Formula & Symmetry & System & Method & Work function [eV] \\
\hline
Mn$_2$PbBr$_6$ & - & tellurium on the bromine site (next to 3 Mn) in a sheet, 1 in 18 & BEEF-vdW & 5.8 \\
Zr2Al3 & Fdd2 & (100) surface, 7.2 Å film & DFT-r2SCAN & 3.9 \\
YPtAl & Pnma & (010) surface, 8.7 Å film & DFT-PBEsol & 4.0 \\
Y3InS & Cmcm & (100) surface, 7.8 Å film & DFT-r2SCAN & 3.0 \\